First-principles data

4H-CSi, sulfur-titanium pair (S_C–Ti_Si), 4H polytype, charge +1, spin 1/2, on the quasi-cubic site of C and the quasi-cubic site of Si, about Cs symmetry, nucleus: C with 4 Si at 1.87 to 1.89 Å, 4.05 Å from the atom with the most spin, mean of 2 alike by HSE (remark: not fully relaxed) => principal ¹³C hyperfine coupling constant of smallest magnitude 11.4 MHz, middle principal component of the carbon-13 HFC tensor (ordered by magnitude) 11.6 MHz, ¹³C hyperfine tensor eigenvalue with the largest absolute value 14.4 MHz, core spin-polarisation contribution to the ¹³C Fermi contact term -0.61 MHz
C (space group Fd3̄m, cubic), substitutional tungsten atom (W_C), charge 0, spin 1, about Td symmetry, nucleus: C with 4 C at 1.54 Å, 3.57 Å from the atom with the most spin, mean of 6 alike by HSE => principal ¹³C hyperfine coupling constant of smallest magnitude -0.42 MHz, middle principal component of the carbon-13 HFC tensor (ordered by magnitude) -0.43 MHz, ¹³C hyperfine tensor eigenvalue with the largest absolute value 0.88 MHz, core spin-polarisation contribution to the ¹³C Fermi contact term -0.01 MHz
diamond cubic Si (space group Fd-3m), C on Si's site next to In on Si's site, charge 0, spin 1/2, about Cs symmetry, nucleus: C with 3 Si at 1.94 to 1.95 Å and 1 In at 2.31 Å, part of the defect, 4.17 Å from the atom with the most spin by HSE (remark: the cell is far too small for this state) => principal ¹³C hyperfine coupling constant of smallest magnitude 1.70 MHz, middle principal component of the carbon-13 HFC tensor (ordered by magnitude) -1.84 MHz, ¹³C hyperfine tensor eigenvalue with the largest absolute value -2.35 MHz, core spin-polarisation contribution to the ¹³C Fermi contact term -1.02 MHz